Computed values

Eu2Si (europium silicide) [Pnma, no. 62] / GGA-PBE / net magnetic moment μ: 4.67 μ_B/atom
CoNiSb2 (cobalt nickel antimonide) [P-3m1, no. 164] / r2SCAN+rVV10 / net magnetic moment μ: 0.00 μ_B/atom
Sb2C6AsF9 [Pm, no. 6] / r2SCAN+rVV10 / net magnetic moment μ: 0.00 μ_B/atom
CaBi2S4 [R-3m] / r2SCAN+rVV10 / net magnetic moment μ: 0.00 μ_B/atom
CoBa2O3I [P4/nmm, no. 129] / r2SCAN+U+rVV10 / net magnetic moment μ: 0.00 μ_B/atom
Na3YF6 (sodium yttrium fluoride) [P21/c, no. 14] / GGA-PBE / net magnetic moment μ: 0.00 μ_B/atom
Tl3BaCl5 (thallium barium chloride) [P212121, no. 19] / r2SCAN+rVV10 / net magnetic moment μ: 0.00 μ_B/atom
Cs2LiVO4 (cesium lithium vanadium oxide) [I-4, no. 82] / r²SCAN / net magnetic moment μ: 0.00 μ_B/atom
K2HgFe2O5 [P2/c] / r2SCAN+U / net magnetic moment μ: 0.00 μ_B/atom
CsRbKAs7 (cesium rubidium potassium arsenide) [P1, no. 1] / r²SCAN / net magnetic moment μ: 0.00 μ_B/atom
BaRhF7 (barium rhodium fluoride) [P-1, no. 2] / r²SCAN (remark: the magnetic order is undecided) / net magnetic moment μ: 0.00 μ_B/atom
intermetallic Mg2MnCu3 [R3m, no. 160] / r²SCAN / net magnetic moment μ: 0.69 μ_B/atom
BaSb2O6 [P63/mcm] / r2SCANh / net magnetic moment μ: 0.00 μ_B/atom
CuIn5Te8 (copper indium telluride) [P-42m, no. 111] / r2SCAN+rVV10 / net magnetic moment μ: 0.00 μ_B/atom
FeS [R32] / r²SCAN / net magnetic moment μ: 0.00 μ_B/atom
rocksalt BaO [Fm-3m, no. 225] / r2SCANh / net magnetic moment μ: 0.00 μ_B/atom